Simulation summary

| crystal | symmetry | method | result |
|---|---|---|---|
| Hg2Tl7 | P-3m1 | r²SCAN | resistivity times mean free path along worst axis 16.2 ×10⁻¹⁶ Ω m² |
| Ru7IrO16 | Immm | r²SCAN | resistivity times mean free path along worst axis 27.7 ×10⁻¹⁶ Ω m²; spin polarisation of current -29 % |
| Ba6N3IBr2 | P-3m1 | r²SCAN+rVV10 | energy of formation -1.43 eV/atom |
| Ba2ZnSn3 | Fmmm | r²SCAN | nearest neighbours (Zn–Sn) 2.60 Å; nearest neighbours (Ba–Sn) 3.72 Å |
| FeC6H2O4N2·2H2O | P-1 | HSE06 | theoretical least direct gap 1.21 eV |
| SrZnIn | P63/mmc | r²SCAN | unscreened plasma energy of free electrons 4.81 eV; least unscreened plasma energy over polarisations 4.03 eV; lowest plasmon 10.81 eV; plasmonic quality −ε1/ε2 at 633 nm 0.90; sunlight absorbed by an opaque piece 38 %; daylight through a 10 nm film 46 % |
| Cs2NpBr5Cl | I4mm | r²SCAN+U | quadrupole coupling size (Cl) 6.39 MHz; highest NQR line (Cl) 3.19 MHz |
| AcTeF | P63/mmc | HSE06 | theoretical band gap 2.06 eV |